| Crystal | Symmetry | System | Functional | Remark | Result | expt. |
|---|---|---|---|---|---|---|
| bismuth magnesium tin oxide Bi2MgSnO6 | P21/c, #14 | (010) surface | DFT-r2SCAN | - | surface energy 0.92 J/m² | - |
| barium manganese ruthenium oxide Ba3Mn2RuO9 | R-3m, #166 | - | DFT-r2SCAN | - | shear modulus 59 GPa; Young's modulus 151 GPa | - |
| intermetallic Ra2Mg16Ga | R3m, #160 | compare: mixture | DFT (LDA) | - | volume in LDA 25.04 Å³ per atom; formation energy in LDA -0.050 eV per atom | - |
| AlAsO3 | Pnma | - | DFT-r2SCAN | - | density 5.05 g/cm³; energy above competing phases 250 meV/atom; cohesive energy 5.04 eV/atom | - |
| magnesium bismuth antimonide MgBiSb | P4/nmm, #129 | - | r2SCAN+rVV10 | - | density 6.72 g/cm³; energy above competing phases 349 meV/atom; cohesive energy 2.31 eV/atom; states at Fermi level 0.33 per eV per atom | - |
| ordered ZnSe0.2S0.8 | I-4m2, #119 | - | DD-r2SCANH with spin-orbit coupling | - | calculated band gap 3.56 eV | - |
| TaBe12 | I4/mmm | - | DFT-r2SCAN | - | density 4.29 g/cm³; energy above competing phases -8 meV/atom; cohesive energy 4.27 eV/atom; states at Fermi level 0.19 per eV per atom | density 4.18 g/cm³ (X-ray density) |
| Ni4Pt5 | I4/mmm | - | DFT-r2SCAN | - | shear modulus 91 GPa; Young's modulus 241 GPa | - |
| platinum thallium arsenide Pt5TlAs | P4/mmm, #123 | - | DFT-r2SCAN | - | shear modulus 52 GPa; Young's modulus 143 GPa | - |
| intermetallic TaNb6Au(100) slab | Pm-3, #200 | - | DFT-r2SCAN | - | surface energy 2.39 J/m² | - |
| lead bismuth telluride Pb4Bi2Te7 | R-3m, #166 | - | r2SCAN+rVV10 | - | calculated band gap 0.84 eV | - |
| GaGeO3 | P-31m, #162 | - | HSE06 with spin-orbit coupling where it matters, at 300 K | - | density-of-states mass of the electrons in HSE06 0.30 mₑ | - |
| chromium nickel antimonide CrNi3Sb4 | P-3m1, #164 | (10-10) surface | DFT-r2SCAN | on (10−10), next to Cr and Ni | energy of H2's fragments side by side in r2SCAN 0.13 eV | - |
| Na2ZnS2 | Ibam | - | DFT-r2SCAN | - | net magnetic moment 0.00 μB per atom | - |
| vanadium indium nitride V2InN | P63/mmc, #194 | (0001) surface | DFT-r2SCAN | - | work function 4.60 eV | - |
| zirconium iron silicide ZrFe3Si2 | C2/m, #12 | (001) surface | DFT-r2SCAN | - | surface energy 2.40 J/m² | - |
| intermetallic Pt5ZnAl2 | Pbam, #55 | - | DFT-r2SCAN | - | net magnetic moment 0.00 μB per atom | - |
| cadmium beryllium selenide CdBeSe2 | Pna21, #33 | - | r2SCAN+rVV10 | - | calculated least direct gap 2.38 eV | - |
| Ca2AlCrO5 | Ima2 | - | DFT-r2SCAN | - | shear modulus 83 GPa; Young's modulus 210 GPa | - |
| Pb3B2O6 | C2/m, #12 | - | optB86b-vdW | - | density 7.39 g/cm³; energy above competing phases 16 meV/atom | - |
| Fe3Co4Si | R-3m | - | DFT-r2SCAN | - | formation energy -0.31 eV per atom | - |
| CaCl2-type calcium dibromide | Pnnm, #58 | - | G0W0 with spin-orbit coupling | - | calculated band gap 7.42 eV | - |
| ordered BeSiAs0.5P1.5 | C2, #5 | chromium-for-silicon substitution | the study of a defect (r2SCAN, against HSE06's band edges) | - | defect's formation energy in mid-gap, under the growth that favours it 1.40 eV; defect's formation energy in mid-gap on its cheapest site, under the growth that favours it 1.40 eV | - |
| tantalum aluminum nitride Ta3AlN | Cmcm, #63 | (130) surface | DFT-r2SCAN | - | surface energy 1.84 J/m² | - |
| RhZn8Si7Sb16 | I-4 | - | HSEsol | - | density 5.39 g/cm³; energy above competing phases 126 meV/atom | - |
| intermetallic FeCo4Al3 | Im-3m, #229 | - | DFT-r2SCAN | - | density 6.85 g/cm³; energy above competing phases 36 meV/atom; cohesive energy 4.72 eV/atom; states at Fermi level 0.37 per eV per atom | - |
| lutetium(III) oxide | Ia-3, #206 | - | an estimate of Ce³⁺'s light (r2SCAN+U ΔSCF and a learned potential's force constants, scaled to measurement) | - | estimated energy of Ce³⁺'s 5d-4f emission 2.03 eV | - |
| strontium manganese oxide Sr2Mn3O8 | R-3m, #166 | - | DFT-r2SCAN | - | formation energy -2.40 eV per atom | - |
| mercury nickel selenide HgNi2Se3 | P-3m1, #164 | - | r2SCAN+rVV10 | - | volume 18.6 Å³ per atom | - |
| Gd2MoO6 | C2/c | - | r2SCAN+U+rVV10 | - | bulk modulus 126 GPa | - |
| praseodymium orthogallate | Pnma, #62 | - | DFT-r2SCAN | - | formation energy -2.91 eV per atom | - |
| potassium sodium gallium phosphide K2NaGaP2 | Ibam, #72 | - | DFT-r2SCAN | - | calculated least direct gap 1.92 eV | - |